DFT results

We ran RPA@r²SCAN on the calcium tin selenide CaSnSe2 in P4/mmm and found that its formation energy referenced to the Fm-3m phases of SnSe and CaSe is 4.246 meV per atom.